First-principles data

Calculations on an O atom (bonded to 1 Ga and 3 Zn; to 1 Ga and 2 Zn without the defect; 3.57 Å from the defect) at an O vacancy holding one H (charge +1; as H on metal; the missing O was bonded to 1 In, 1 Ga and 2 Zn; nearest metals Ga at 1.9 Å, In at 2.3 Å, Zn at 2.6 Å, Zn at 3.1 Å and In at 3.6 Å) in a-InGaZnO4 with DFT-r2SCAN (remark: such values missed their lab check; a learned potential made the glass; includes a lasting rearrangement of the glass) yield a ¹⁷O QCC (C_Q) of 3.00 MHz and an electric field gradient asymmetry parameter of 0.74.